First-principles data

Within ωB97M-V//PBE0-D3(BJ), the gas-phase reaction Se(OSiMe3)2 → Se(OSiMe3) + OSiMe3 (remark: not checked against measurements) is found to have a bond dissociation energy at 298 K (as an enthalpy) of 293.8 kJ mol⁻¹, a ΔG<sub>r</sub> at 298 K and 1 bar of 235 kJ mol⁻¹, a ΔG<sub>r</sub> at 500 K and 1 bar of 193 kJ mol⁻¹ and a ΔG<sub>r</sub> at 700 K and 1 bar of 151 kJ mol⁻¹.

Within r2SCAN-D4//PBE0-D3(BJ), gaseous ReBr4 (remark: a ground state's spin is unsure) is found to have an energy of the doublet relative to the quartet of 22.3 kJ/mol.